{"formula": "RuCp2 on bare Nb(110)", "case": "not dissociated, surface concentration 0.81E14 cm-2", "xc": "r²SCAN+rVV10", "remark": "partly dissociated, with a bond stretched by over 18%", "shortest bond from adsorbate Ru to surface Nb [Å]": 2.60, "shortest bond from adsorbate C to surface Nb [Å]": 2.27, "largest change in Ru-C bond length on adsorption [Å]": 2.076, "largest change in C-C bond length on adsorption [Å]": 0.111, "largest change in C-H bond length on adsorption [Å]": 0.026}